Computed values

compound	case	theory	mixing energy relative to isostructural Sn4S5Se3 and Sn4S5Te3 sheets [meV/atom]
S5 Se2 Sn4 Te1	freestanding sheet	PBE	1.302